DFT results

We ran PET-OMAD-S (machine-learned potential) on GeSiW (space group Fdd2, #43) and found that its Voigt–Reuss–Hill shear modulus is 104.5 GPa, its Hill Young's modulus E_H is 267.1 GPa, its isotropic Poisson ratio (VRH) is 0.278, its v_L (polycrystal) is 5.524 km s⁻¹, its polycrystalline transverse sound velocity is 3.063 km s⁻¹ and its Debye temperature (elastic) is 420.1 K.
When CuSSe₂SnY (space group Cc, #9) is calculated with SevenNet-l3i5 (machine-learned potential), the V/N is 24.0 Å^3/atom.
When Ba₂F₂Fe₂OSe₂ (space group I4/mmm, #139) is calculated with PBEsol, the magnetization M is 0.88 μB/atom.
When the tin silicide Sn₉Si (space group R3m, #160) ((0001)-plane biaxial strain: +3%, cell clamped out of plane) is calculated with r2SCAN, the mean NN distance is 2.818 angstrom, the shortest Sn–neighbor distance in the first coordination shell is 2.635 angstrom and the longest Sn–X distance (X = first-shell neighbor) is 2.881 angstrom.
We ran r2SCAN on intermetallic BaRhIrSn₂ (space group I-4m2, #119) and found that its ρ(300 K) is 25.7 μΩ cm.
When BrHOTh (space group R-3m, #166) (cell parameters taken from ThOHCl) is calculated with HSE06+D3(BJ), the lowest zone-centre optic mode frequency (negative when imaginary) is 70.89 cm⁻¹.
When titanium triselenide (space group P2₁/m, #11) is calculated with LDA, the V/N is 20.1 Å^3/atom.
When Ba₄ClIN₂ (space group R-3m, #166) is calculated with PET-OMat-S (machine-learned potential), the bulk modulus is 37 GPa.